First-principles data

G0W0@r²SCAN run on cubic Sc2Ti2O7 (#227) finished: computed least direct gap by G0W0 with spin-orbit coupling = 4.18 eV, computed excess of the least direct gap over the band gap by G0W0 with spin-orbit coupling = 0.03 eV
G0W0@r²SCAN (with r²SCAN's spin-orbit coupling added) run on monoclinic BaTeO4 (barium tellurate) (#14) finished: computed least direct gap by G0W0 with spin-orbit coupling = 5.21 eV, computed excess of the least direct gap over the band gap by G0W0 with spin-orbit coupling = 0.00 eV
G0W0@r²SCAN (with r²SCAN's spin-orbit coupling added) run on germanium-III finished: computed least direct gap by G0W0 with spin-orbit coupling = 0.91 eV, computed excess of the least direct gap over the band gap by G0W0 with spin-orbit coupling = 0.00 eV
G0W0@r²SCAN (with r²SCAN's spin-orbit coupling added) run on monoclinic TlLaO3 (#11) finished: computed least direct gap by G0W0 with spin-orbit coupling = 3.21 eV, computed excess of the least direct gap over the band gap by G0W0 with spin-orbit coupling = 0.27 eV
G0W0@r²SCAN (with r²SCAN's spin-orbit coupling added) run on GaAlN2 (Pna21) finished: computed least direct gap by G0W0 with spin-orbit coupling = 4.89 eV, computed excess of the least direct gap over the band gap by G0W0 with spin-orbit coupling = 0.00 eV
G0W0@r²SCAN (with r²SCAN's spin-orbit coupling added) run on triclinic Mo2TcSe3I (#2) finished: computed least direct gap by G0W0 with spin-orbit coupling = 1.47 eV, computed excess of the least direct gap over the band gap by G0W0 with spin-orbit coupling = 0.16 eV
G0W0@r²SCAN (with r²SCAN's spin-orbit coupling added) run on quartz-type germanium oxide finished: computed least direct gap by G0W0 with spin-orbit coupling = 6.88 eV, computed excess of the least direct gap over the band gap by G0W0 with spin-orbit coupling = 0.09 eV
G0W0@r²SCAN (with r²SCAN's spin-orbit coupling added) run on monoclinic ordered CaSiAs0.5P1.5 (#5) finished: computed least direct gap by G0W0 with spin-orbit coupling = 2.50 eV, computed excess of the least direct gap over the band gap by G0W0 with spin-orbit coupling = 0.23 eV
G0W0@r²SCAN (with r²SCAN's spin-orbit coupling added) run on orthorhombic ordered Mg0.4Cd0.2Zn0.4Se (#44) finished: computed least direct gap by G0W0 with spin-orbit coupling = 2.83 eV, computed excess of the least direct gap over the band gap by G0W0 with spin-orbit coupling = 0.00 eV
G0W0@r²SCAN (with r²SCAN's spin-orbit coupling added) run on orthorhombic La2(CN2)NCl (#65) finished: computed least direct gap by G0W0 with spin-orbit coupling = 3.75 eV, computed excess of the least direct gap over the band gap by G0W0 with spin-orbit coupling = 0.76 eV
G0W0@r²SCAN (with r²SCAN's spin-orbit coupling added) run on monoclinic PbZrO4 (#13) finished: computed least direct gap by G0W0 with spin-orbit coupling = 3.58 eV, computed excess of the least direct gap over the band gap by G0W0 with spin-orbit coupling = 0.17 eV
G0W0@r²SCAN (with r²SCAN's spin-orbit coupling added) run on orthorhombic Th3WN6 (#36) finished: computed least direct gap by G0W0 with spin-orbit coupling = 3.52 eV, computed excess of the least direct gap over the band gap by G0W0 with spin-orbit coupling = 0.20 eV
G0W0@r²SCAN run on monoclinic Ca2VN3 (#15) finished: computed least direct gap by G0W0 with spin-orbit coupling = 3.01 eV, computed excess of the least direct gap over the band gap by G0W0 with spin-orbit coupling = 0.08 eV
G0W0@r²SCAN (with r²SCAN's spin-orbit coupling added) run on Ca2SiSe4 (Pnma) finished: computed least direct gap by G0W0 with spin-orbit coupling = 4.38 eV, computed excess of the least direct gap over the band gap by G0W0 with spin-orbit coupling = 0.00 eV
G0W0@r²SCAN (with r²SCAN's spin-orbit coupling added) run on orthorhombic RaTeO4 (#60) finished: computed least direct gap by G0W0 with spin-orbit coupling = 4.89 eV, computed excess of the least direct gap over the band gap by G0W0 with spin-orbit coupling = 0.00 eV
G0W0@r²SCAN (with r²SCAN's spin-orbit coupling added) run on rhombohedral La3BiO6 (#148) finished: computed least direct gap by G0W0 with spin-orbit coupling = 4.21 eV, computed excess of the least direct gap over the band gap by G0W0 with spin-orbit coupling = 0.06 eV
G0W0@r²SCAN (with r²SCAN's spin-orbit coupling added) run on orthorhombic ZnGaON (#26) finished: computed least direct gap by G0W0 with spin-orbit coupling = 2.15 eV, computed excess of the least direct gap over the band gap by G0W0 with spin-orbit coupling = 0.04 eV
G0W0@r²SCAN run on orthorhombic CaSc2O4 (calcium scandium oxide) (#62) finished: computed least direct gap by G0W0 with spin-orbit coupling = 6.10 eV, computed excess of the least direct gap over the band gap by G0W0 with spin-orbit coupling = 0.00 eV
G0W0@r²SCAN (with r²SCAN's spin-orbit coupling added) run on tetragonal zirconium oxide finished: computed least direct gap by G0W0 with spin-orbit coupling = 6.15 eV, computed excess of the least direct gap over the band gap by G0W0 with spin-orbit coupling = 0.08 eV
G0W0@r²SCAN (with r²SCAN's spin-orbit coupling added) run on cubic Mg2Sn3O8 (#212) finished: computed least direct gap by G0W0 with spin-orbit coupling = 5.01 eV, computed excess of the least direct gap over the band gap by G0W0 with spin-orbit coupling = 0.00 eV
G0W0@r²SCAN (with r²SCAN's spin-orbit coupling added) run on monoclinic KTlGeS3 (#12) finished: computed least direct gap by G0W0 with spin-orbit coupling = 3.45 eV, computed excess of the least direct gap over the band gap by G0W0 with spin-orbit coupling = 0.38 eV
G0W0@r²SCAN (with r²SCAN's spin-orbit coupling added) run on orthorhombic ordered In0.5Al0.5O (#46) finished: computed least direct gap by G0W0 with spin-orbit coupling = 2.47 eV, computed excess of the least direct gap over the band gap by G0W0 with spin-orbit coupling = 0.42 eV
G0W0@r²SCAN (with r²SCAN's spin-orbit coupling added) run on monoclinic Ca2CdSe3 (#9) finished: computed least direct gap by G0W0 with spin-orbit coupling = 3.76 eV, computed excess of the least direct gap over the band gap by G0W0 with spin-orbit coupling = 0.00 eV
G0W0@r²SCAN (with r²SCAN's spin-orbit coupling added) run on orthorhombic KBrO4 (potassium perbromate) (#62) finished: computed least direct gap by G0W0 with spin-orbit coupling = 7.90 eV, computed excess of the least direct gap over the band gap by G0W0 with spin-orbit coupling = 0.05 eV
G0W0@r²SCAN run on tetragonal CaMg2F6 (#136) finished: computed least direct gap by G0W0 with spin-orbit coupling = 11.99 eV, computed excess of the least direct gap over the band gap by G0W0 with spin-orbit coupling = 0.00 eV
G0W0@r²SCAN (with r²SCAN's spin-orbit coupling added) run on tetragonal Zn2GeSe4 (#121) finished: computed least direct gap by G0W0 with spin-orbit coupling = 2.76 eV, computed excess of the least direct gap over the band gap by G0W0 with spin-orbit coupling = 0.00 eV
G0W0@r²SCAN (with r²SCAN's spin-orbit coupling added) run on Zn2TeSe (R3m) finished: computed least direct gap by G0W0 with spin-orbit coupling = 1.63 eV, computed excess of the least direct gap over the band gap by G0W0 with spin-orbit coupling = 0.00 eV
G0W0@r²SCAN (with r²SCAN's spin-orbit coupling added) run on Bi4O7 (P-1) finished: computed least direct gap by G0W0 with spin-orbit coupling = 2.47 eV, computed excess of the least direct gap over the band gap by G0W0 with spin-orbit coupling = 0.12 eV
G0W0@r²SCAN (with r²SCAN's spin-orbit coupling added) run on orthorhombic Nb2SbO6F (#74) finished: computed least direct gap by G0W0 with spin-orbit coupling = 3.21 eV, computed excess of the least direct gap over the band gap by G0W0 with spin-orbit coupling = 0.05 eV
G0W0@r²SCAN (with r²SCAN's spin-orbit coupling added) run on Ga2AlAsTe3 (Cm) finished: computed least direct gap by G0W0 with spin-orbit coupling = 1.01 eV, computed excess of the least direct gap over the band gap by G0W0 with spin-orbit coupling = 0.00 eV
G0W0@r²SCAN (with r²SCAN's spin-orbit coupling added) run on rhombohedral SrGa2P2 (#166) finished: computed least direct gap by G0W0 with spin-orbit coupling = 1.12 eV, computed excess of the least direct gap over the band gap by G0W0 with spin-orbit coupling = 0.42 eV
G0W0@r²SCAN (with r²SCAN's spin-orbit coupling added) run on orthorhombic CaYO(BO3) (#62) finished: computed least direct gap by G0W0 with spin-orbit coupling = 7.02 eV, computed excess of the least direct gap over the band gap by G0W0 with spin-orbit coupling = 0.00 eV